Computed values

Crystal & Space group & Method & Remark & Hole mass (harmonic mean over directions) [m_e] \\
\hline
Sr6SSe3Te2 & C2/m & r2SCAN meta-GGA & - & 0.465 \\
rhombohedral P2S2Se & R-3m & DFT-LDA & doubtful: the gap is so narrow that the bands may be inverted & 0.229 \\